Calculations on a freestanding (001)-oriented Hf0.5Zr0.5O2 thin film 6 cation layers thick, cut from the ferroelectric orthorhombic Pca2_1 phase (c polar axis, Hf and Zr ordered in alternate planes, 1×2 lateral cell, 2 pairs of OH⁻ (positive face) and H⁺ (negative face), 1 Zn at Hf sites plus 1 O vacancy per 53 Å² cell, dopants in the surface cation layer of the positive face) with r²SCAN+rVV10 (remark: not checked against measurements; the doped film is only metastable) yield a mean effective coordination number of Zn of 3.8, a mean bond length of Zn of 1.966 Å, a mean Bader charge of Zn of 1.26 e, a shortest distance from Zn to O vacancy of 2.29 Å and a mean change in the bond vectors far from the dopants of 0.01 Å.
With r²SCAN+rVV10, we obtain for a slab model of the monoclinic ZrO2 (-111) surface (P21/c, free-standing, 6 cation layers) (clean surfaces, 1 Zn substituting for Zr and 1 O vacancy per 44 Å² cell, dopants in the subsurface (second) cation layer) (remark: not checked against measurements) a mean effective coordination number of Zn of 5.1, a mean bond length of Zn of 2.094 Å, a mean Bader charge of Zn of 1.38 e, a shortest distance from Zn to O vacancy of 2.17 Å and a mean change in the bond vectors far from the dopants of 0.07 Å.